Calculated properties

Q: What does DFT-PBEsol give for a neutral P-site vacancy (V_{P}) (6-fold site) in Cr₆MgP₄ [P-6m2, No. 187] (supercell size: 33 atoms, reference: pure elements) (remark: doubtful)?
A: The formation energy is 3.91 eV.

Q: What does DFT-r2SCAN give for a neutral Po-site vacancy (V_{Po}) in HfPo [P6₃/mmc, No. 194] (36-atom simulation cell, Hf-rich chemical potentials)?
A: The formation energy is 0.42 eV.

Task: estimate the DFT-HSE06 result for AgGaSeTe [I212121].
Answer: calculated widest gap near the Fermi level 1.279 eV and calculated gap between filled and empty levels 1.279 eV

Q: What does r2SCAN+rVV10 give for ZnCo₂Ge [P4/mmm, No. 123]?
A: The density of states within about 0.2 eV of the Fermi level is 0.560 states/eV per atom and the mean Fermi velocity is 2.557 10⁵ m/s.

Q: What does BEEF-vdW give for Rh₇Yb₄Sb₆ [Im-3m, No. 229]?
A: The density of states within about 0.4 eV of the Fermi level is 0.414 states/eV per atom.

Q: What does DFT-HSE06 give for a neutral Nb-on-Ta antisite (Nb_{Ta}) (site 2 of 2) in Nb₅Ta₃P₈ [P1, No. 1] (32-atom simulation cell)?
A: The calculated gap between filled and empty levels is 0.064 eV.

Task: estimate the DFT-PBEsol result for the (110) surface of NiAuSb [F-43m, No. 216] (film thickness 8.5 Å).
Answer: density of states within about 0.2 eV of the Fermi level 0.579 states/eV per atom

Q: What does Stillinger-Weber (force field) give for Cd₈S₆TeSe [Pm, No. 6]?
A: The transverse speed of sound in a polycrystal is 2.645 km/s and the elastic Debye temperature is 294.0 K.

Q: What does PET-MAD-S 1.6 (machine-learned potential) give for a neutral Ag-on-Sn antisite (next to 12 Cu) in AgCu8Sn3 [C2] (48-atom cell, from the pure elements)?
A: The formation energy is 0.07 eV.

Task: estimate the PET-OMAD-S (machine-learned potential) result for the (100) surface of TaRuRhGa [I-4m2] (8.2 Å film).
Answer: surface energy 2.31 J/m²

Task: estimate the DFT (LDA) result for AuAs₂OF₁₁ [P1, No. 1] (pair arrangement: intermediate).
Answer: density of states within about 0.4 eV of the Fermi level 0.070 states/eV per atom

Task: estimate the DFT-HSE06 result for a 2D sheet of MoSTe [Imm2, No. 44] (number of layers: 1).
Answer: calculated band gap 1.63 eV

Task: estimate the DFT-r2SCAN result for a neutral H interstitial defect (Hᵢ) in PdV₂ [Fd-3m, No. 227] (24-atom simulation cell).
Answer: density of states within about 0.4 eV of the Fermi level 0.864 states/eV per atom

Q: What does DFT-r2SCAN give for GaAl₃Fe₈Cr₄ [P-43m, No. 215]?
A: The density is 6.618 g/cm³, the mean distance to the nearest neighbour is 2.540 Å, the lattice constant a is 5.868 Å, the mean distance from Al to its 8 nearest neighbours is 2.541 Å and the mean distance from Ga to its 8 nearest neighbours is 2.541 Å.

Task: estimate the HSE06+D3(BJ) result for Ga8Se5S3 [P3m1].
Answer: calculated widest gap near the Fermi level 1.987 eV and calculated gap between filled and empty levels 1.987 eV

Task: estimate the DFT-HSE06 result for Ba₈N₄BrClI₂ [P2/m, No. 10].
Answer: calculated band gap 1.98 eV

Q: What does SOGGA give for Ti substituting for Zr (site 2 of 3) in Zr3W3Al2C4 [P3m1] (1 in 12)?
A: The density of states within about 0.4 eV of the Fermi level is 0.423 states/eV per atom.

Task: estimate the DFT-r2SCAN result for a neutral Bi-on-Ag antisite (Bi_{Ag}) in BiInAg₄ [F-43m, No. 216] (24-atom simulation cell).
Answer: mean outward shift of the defect site's first shell of neighbours 0.103 Å and largest shift of a host atom 0.309 Å

Q: What does DFT-HSE06 give for the (110) surface of SnRu [Pm-3m, No. 221] (film thickness 4.5 Å)?
A: The calculated band gap is 0.00 eV.

Task: estimate the DFT-r2SCAN result for Y-site Zr (Zr_{Y}) (next to 2 Au and 4 Se) in AuY₅Se₄ [I4/m, No. 87] (1-in-20 replacement).
Answer: density of states within about 0.4 eV of the Fermi level 0.388 states/eV per atom

Task: estimate the DFT-r2SCAN result for Ta₂Hf₆C₅N₃ [Pm, No. 6].
Answer: density of states within about 0.4 eV of the Fermi level 0.257 states/eV per atom

Task: estimate the PET-OMat-S (machine-learned potential) result for the (110) surface of La2CoPtGe4 [Amm2] (4.6 Å film).
Answer: surface energy 1.07 J/m²

Task: estimate the DFT (LDA) result for the (110) surface of MoFe2Pt3 [P4/mmm] (3.8 Å film).
Answer: work function 5.00 eV

Q: What does DFT-PBEsol give for Ti₂ZrTe₄ [C2/m, No. 12]?
A: The volume is 24.3 Å³ per atom.